Calculated properties

formula; system; functional; remark; ¹⁷O quadrupole coupling C_Q (eQV_zz/h) [MHz]
amorphous InGaZnO4 with a low mass density of 5.24 g cm⁻³; "O atom (bonded to 1 In, 1 Ga and 2 Zn; to 2 In and 2 Zn without the defect; 2.44 Å from the defect) at an O vacancy holding two H (charge +2; as one H on metal and a hydroxyl; the missing O was bonded to 2 Ga and 1 Zn; nearest metals Ga at 1.9 Å, Ga at 1.9 Å, Zn at 2.6 Å, In at 3.6 Å and Ga at 3.8 Å)"; HSE06 on r²SCAN geometries; "such values missed their lab check; a learned potential made the glass"; 2.77